At the ωB97M-V//ωB97X-D3(BJ) level, the reaction ReH4⁺(g) → ReH3(g) + H⁺(g) (remark: not checked against measurements; a ground state's spin is unsure) shows a dissociation energy at 0 K of 8.09 eV.
At the LDA level, Ti:HfO2 in the antipolar Pbca phase, 6.25 cation% Ti (clamped to the polar phase's (001) plane at -1% biaxial strain, in its own lowest orientation, one quasi-random Hf30Ti2O64 cell) (remark: not checked against measurements) shows an energy relative to the polar Pca21 film of -22.4 meV per formula unit.
According to r²SCAN+rVV10, B2H6 adsorbed on bare NiAl(110) (coverage 1.08 per nm², intact) (remark: partly dissociated, with a bond stretched by over 18%; at best metastable, as a reacted form is lower in r2SCAN+rVV10) has a deformation energy of the surface of 0.40 eV, a deformation energy of the adsorbate of 2.11 eV, an interaction energy of the deformed adsorbate and surface of -2.82 eV and a nonlocal dispersion term of the adsorption energy of -0.24 eV.
At the HSE06 ΔSCF on r²SCAN+rVV10 geometries level, a surface O atom (bonded to 3 Zn; level with the surface's top heavy atom; one of 8 alike) of clean wz-ZnO(10-10) surface shows a core-level O 1s binding energy (from the vacuum level, calibrated to one measured line) of 534.64 eV and a core-level O 1s binding-energy shift (relative to the substrate's own line) of -0.74 eV.
According to PBEsol, polar o-HfO2 co-doped on the cation sublattice with Sc (6.25%) and W (3.12%) (stress-free, one quasi-random Hf29Sc2WO64 cell) (remark: not checked against measurements) has a mean optical permittivity of 5.23.
At the PBEsol ΔSCF on r²SCAN+rVV10 geometries level, a Hf atom (bonded to 4 I, and to 2 Si of the surface) of intact adsorbed HfI4 on bare Si(100), with buckled dimers (p(2×2)) (coverage 0.85 per nm²) (remark: not checked against measurements; less sure, as electrons probably drifted into a level that the hole pulls down; less sure for a transition metal in a compound) shows a core-level Hf 4f7/2 binding-energy shift (relative to Hf bonded to 4 I in gaseous HfI4) of -2.28 eV.
According to r²SCAN-D4/SMD//B3LYP-D4, the aqueous cleavage of the Sn-O bond of Sn(OH)3-OGa(OH)2(H2O) (a cluster model of an oxide of In, Ga, Zn or Sn, such as IGZO or ITO) by acid hydrolysis with H3O⁺ (3 further explicit waters, etchant at 1 mol/L, hydrolysis) (remark: this method missed its lab check; includes the metal's uptake of water; the metal may hold too few waters; forms with a further bridge, which can be much lower, were left out) has a Gibbs energy of the reactant complex relative to the separated reactants (25 °C) of -74.4 kJ/mol, a Gibbs energy of the transition state relative to the separated reactants (Sn-O breaks and H transfer, 25 °C) of -33.7 kJ/mol and a Gibbs energy of the product complex relative to the separated reactants (25 °C) of -66.7 kJ/mol.
At the TASK on r²SCAN+rVV10 geometries level, a ferroelectric o-phase (Pca21) Hf0.5Zr0.5O2 (001) layer between two grounded W (110) contacts (8 cation planes thick, ordered alloy, bcc W strained to fit the film, abrupt single-domain model, polarization counted from cubic fluorite, with 1/6 O removed for each outermost cation at its top interface) (remark: not checked against measurements) shows a difference between the polarities in the two interfaces' mean electron barrier (polarized up minus down) of -0.06 eV.